Simulation summary

transition-state theory on rev-vdW-DF2//r2SCAN+rVV10 run on O-terminated TiN(111) with 1 ML O on the sites of the next N layer and H on 1/3 of the O atoms, reaction O-H* + WCl5 → O-WCl4* + HCl, A = 0.93 nm², P = 10 Pa (remark: this method missed its lab check on sticking probabilities; a lower path may exist; crowded by its periodic images; includes a surface proton's move; other bonds change too; the adsorbed molecule is an ion) finished: Arrhenius activation energy of the reaction from the adsorbed state at 250 °C = 1.09 eV, decadic logarithm of the rate coefficient in s⁻¹ for reaction out of the adsorbed state at 250 °C = 3.1
transition-state theory on r2SCAN+rVV10 run on a-HfO2 with an OH site density of 6.7 sites/nm², reaction C2H3O2* + H2O → AcOH + OH* at a full inhibitor layer of acetic acid (bound by AcOH + OH* → C2H3O2* + H2O; 6.7 per nm²), A = 1.19 nm², P = 10 Pa (remark: this method missed its lab check on layers' densities and losses; a lower path may exist; an unconfirmed saddle; one patch of a glass that a learned potential made; the top comes before the co-reactant splits; with estimated vibrations) finished: Arrhenius activation energy of the reaction from the adsorbed state at 250 °C = 1.22 eV, log10 of the forward prefactor in s⁻¹ at 250 °C, with the adsorbed state as the initial state = 14.7, decadic logarithm of the rate coefficient in s⁻¹ for reaction out of the adsorbed state at 250 °C = 3.0, common logarithm of the rate coefficient for the reverse process (per second) at 250 °C = 10.6, base-10 logarithm of the reactive sticking coefficient, 250 °C = -8.3